{"formula": "monoclinic RaGdCl₅", "sg": "C2/c, no. 15", "xc": "r2SCAN+rVV10 shifted to the HSE06 gap", "n(0)": 1.82, "high-frequency dielectric constant": 3.30, "589 nm refractive index": 1.84, "zero-frequency electronic birefringence Δn(0)": 0.029, "birefringence (λ = 589 nm)": 0.030, "ν_d": 50}
{"formula": "struvite (NH₄MgPO₄·6H₂O)", "observed": "formation enthalpy = -881 kcal/mol for Mg(NH4)PO4(H2O)6, or -1.317 eV/atom", "xc": "r2SCAN+rVV10", "heat of formation [eV atom⁻¹]": -1.33}